Calculated properties

Calculations on bis(ethylcyclopentadienyl)ruthenium adsorbed on a full inhibitor layer of ethanol (bound by EtOH → C2H5O* + ½ H2; 5.7 per nm²) on clean (0001) facet of Ru (1.57 nm² periodic slab, gas held at 10 Pa) with transition-state theory on r2SCAN+rVV10 (remark: not checked against measurements; with estimated vibrations) yield a log10 of the equilibrium fractional coverage by the intact molecule, ignoring reactions (250 °C) of -8.9.
Calculations on Mo(CO)6 adsorbed on a full inhibitor layer of aniline (bound by aniline → C6H6N* + ½ H2; 2.0 per nm²) on clean (110) facet of W (1.48 nm² periodic slab, gas held at 10 Pa) with transition-state theory on optB88-vdW//r2SCAN+rVV10 (remark: not checked against measurements; with estimated vibrations) yield a log10 of the equilibrium fractional coverage by the intact molecule, ignoring reactions (250 °C) of -8.7.
With transition-state theory on r2SCAN+rVV10, we obtain for WF6 adsorbed on a full inhibitor layer of acetylacetone (enol) (bound by Hacac + NH2* → C5H7O2* + NH3; 3.4 per nm²), less one molecule per cell, on amorphous Si3N4 with surface densities of 4.3 NH2 and 4.3 NH per nm² (1.16 nm² periodic slab, gas held at 10 Pa) (remark: not checked against measurements; one patch of a glass that a learned potential made; the slab has a lower form; with estimated vibrations) a log10 of the equilibrium fractional coverage by the intact molecule, ignoring reactions (400 °C) of -8.9.
With transition-state theory on r2SCAN+rVV10, we obtain for H2O adsorbed on a full inhibitor layer of butylphosphonic acid (bound by BuPO3H2 + OH* → PC4H10O3* + H2O; 3.4 per nm²) on amorphous TiO2 with 4.1 OH per nm² (1.46 nm² cell, gas at 10 Pa) (remark: this method missed its lab check on layers' densities and losses; one patch of a glass that a learned potential made) a log10 of the equilibrium fractional coverage by the intact molecule, ignoring reactions (250 °C) of -5.5.
With transition-state theory on ωB97M-V//r2SCAN+rVV10, we obtain for dichlorobis(cyclopentadienyl)hafnium adsorbed on a full inhibitor layer of (dimethylamino)trimethylsilane (bound by SiMe3(NMe2) + H* → SiC3H9* + C2H7N; 2.5 per nm²), less one molecule per cell, on a-HfO2 with a surface OH coverage of 6.7 per nm² (1.19 nm² periodic slab, gas held at 10 Pa) (remark: not checked against measurements; one patch of a glass that a learned potential made; with estimated vibrations) a log10 of the equilibrium fractional coverage by the intact molecule, ignoring reactions (250 °C) of -2.7.
Calculations on MoO2Cl2 adsorbed on a full inhibitor layer of pinacolborane (bound by HBpin + H* → BC6H12O2* + H2; 2.8 per nm²) on amorphous SiO2 with 4.1 OH per nm² (1.45 nm² cell, gas at 10 Pa) with transition-state theory on HSE06-D3(BJ)//r2SCAN+rVV10 (remark: not checked against measurements; one patch of a glass that a learned potential made; the reference layer relaxed to a lower form; the slab has a lower form; with estimated vibrations) yield a log10 of the equilibrium fractional coverage by the intact molecule, ignoring reactions (400 °C) of -9.3.
Calculations on tetraisopropoxohafnium adsorbed on amorphous Al2O3 with 7.2 OH per nm² (2.22 nm² cell, gas at 10 Pa) with transition-state theory on ωB97M-V//r2SCAN+rVV10 (remark: not checked against measurements; includes a surface proton's move; one patch of a glass that a learned potential made; the slab has a lower form) yield a log10 of the equilibrium fractional coverage by the intact molecule, ignoring reactions (250 °C) of 0.0.
Calculations on Mo(CO)6 adsorbed on bare cubic TaN(100), distorted (1.54 nm² periodic slab, gas held at 10 Pa) with transition-state theory on r2SCAN+rVV10 (remark: not checked against measurements; a structure isn't fully relaxed; the ideal slab's distortion is peculiar to this cell) yield a log10 of the equilibrium fractional coverage by the intact molecule, ignoring reactions (250 °C) of 0.0.
With transition-state theory on optB88-vdW//r2SCAN+rVV10, we obtain for MoOCl4 adsorbed on a full inhibitor layer of bis(dimethylamino)dimethylsilane (bound by SiMe2(NMe2)2 → SiC6H17N2* + ½ H2; 2.0 per nm²), less one molecule per cell, on clean (110) facet of Mo (1.54 nm² periodic slab, gas held at 10 Pa) (remark: not checked against measurements; with estimated vibrations) a log10 of the equilibrium fractional coverage by the intact molecule, ignoring reactions (400 °C) of 0.0.
Calculations on bis(ethylcyclopentadienyl)ruthenium adsorbed on a full inhibitor layer of 3-hexyne (bound by hexyne → C6H9* + ½ H2; 2.7 per nm²) on bare Cu(111) (1.48 nm² cell, gas at 10 Pa) with transition-state theory on optB88-vdW//r2SCAN+rVV10 (remark: not checked against measurements; with estimated vibrations) yield a log10 of the equilibrium fractional coverage by the intact molecule, ignoring reactions (250 °C) of -7.5.
With transition-state theory on rev-vdW-DF2//r2SCAN+rVV10, we obtain for (dimethylamino)trimethylsilane adsorbed on GaN(0001) with every outermost Ga atom capped, 75% by OH and 25% by H2O (1.05 nm² periodic slab, gas held at 10 Pa) (remark: not checked against measurements; the polar slab has an unscreened field; the slab has a lower form) a log10 of the equilibrium fractional coverage by the intact molecule, ignoring reactions (250 °C) of -9.0.
With transition-state theory on r2SCAN+rVV10, we obtain for bis(ethylbenzene)molybdenum adsorbed on a full inhibitor layer of butylphosphonic acid (bound by BuPO3H2 → PC4H10O3* + ½ H2; 5.6 per nm²) on bare TiN(100) (1.78 nm² cell, gas at 10 Pa) (remark: not checked against measurements; with estimated vibrations) a log10 of the equilibrium fractional coverage by the intact molecule, ignoring reactions (250 °C) of -10.5.
With transition-state theory on rev-vdW-DF2//r2SCAN+rVV10, we obtain for (dimethylamino)trimethylsilane adsorbed on amorphous InGaZnO4 with 6.9 OH per nm² (1.16 nm² cell, gas at 10 Pa) (remark: not checked against measurements; one patch of a glass that a learned potential made; the slab has a lower form) a log10 of the equilibrium fractional coverage by the intact molecule, ignoring reactions (250 °C) of -7.3.
Calculations on 3-hexyne adsorbed on AlN(0001) with every outermost Al atom capped, 75% by NH2 and 25% by NH3 (1.00 nm² periodic slab, gas held at 10 Pa) with transition-state theory on r2SCAN+rVV10 (remark: not checked against measurements; the polar slab has an unscreened field) yield a log10 of the equilibrium fractional coverage by the intact molecule, ignoring reactions (250 °C) of -8.1.
Calculations on MoO2Cl2 adsorbed on amorphous WO3 with 4.1 OH/nm² (model of the native oxide on W) (1.46 nm² periodic slab, gas held at 10 Pa) with transition-state theory on optB88-vdW//r2SCAN+rVV10 (remark: not checked against measurements; one patch of a glass that a learned potential made) yield a log10 of the equilibrium fractional coverage by the intact molecule, ignoring reactions (250 °C) of -6.5.
Calculations on bis(tert-butylimido)bis(dimethylamido)molybdenum adsorbed on clean (111) facet of Pt (1.07 nm² periodic slab, gas held at 10 Pa) with transition-state theory on rev-vdW-DF2//r2SCAN+rVV10 (remark: this method missed its lab check on desorption; its electronic state is in doubt) yield a log10 of the equilibrium fractional coverage by the intact molecule, ignoring reactions (250 °C) of 0.0.
Calculations on Mo(CO)6 adsorbed on 4H-SiC(0001) surface with one OH group bonded to each topmost Si (0.98 nm² periodic slab, gas held at 10 Pa) with transition-state theory on HSE06-D3(BJ)//r2SCAN+rVV10 (remark: not checked against measurements; on the hexagonally stacked one of this polytype's two terraces) yield a log10 of the equilibrium fractional coverage by the intact molecule, ignoring reactions (250 °C) of -9.3.
Calculations on tricarbonyl(trimethylenemethane)ruthenium adsorbed on a full inhibitor layer of (dimethylamino)trimethylsilane (bound by SiMe3(NMe2) + H* → SiC3H9* + C2H7N; 3.0 per nm²) on hydroxylated m-ZrO2(-111) with 4.5 bridging OH/nm² (1.33 nm² periodic slab, gas held at 10 Pa) with transition-state theory on rev-vdW-DF2//r2SCAN+rVV10 (remark: not checked against measurements; with estimated vibrations) yield a log10 of the equilibrium fractional coverage by the intact molecule, ignoring reactions (250 °C) of -10.7.
With transition-state theory on optB88-vdW//r2SCAN+rVV10, we obtain for tetrakis(dimethylamido)hafnium adsorbed on H-terminated Si0.5Ge0.5(100)-(2×1) (one H per dimer atom) (1.22 nm² periodic slab, gas held at 10 Pa) (remark: not checked against measurements; one random arrangement of the alloy) a log10 of the equilibrium fractional coverage by the intact molecule, ignoring reactions (250 °C) of -7.5.
With transition-state theory on optB88-vdW//r2SCAN+rVV10, we obtain for bis(acetylacetonato)dicarbonylruthenium adsorbed on a-Ta2O5 with a surface OH coverage of 4.7 per nm² (1.27 nm² periodic slab, gas held at 10 Pa) (remark: not checked against measurements; crowded by its periodic images; one patch of a glass that a learned potential made; the slab has a lower form) a log10 of the equilibrium fractional coverage by the intact molecule, ignoring reactions (250 °C) of -0.2.